{"compound": "triclinic H4P3O2Cl7", "space_group": "P1", "method": "r²SCAN+D4", "net magnetic moment [μB/atom]": 0.00}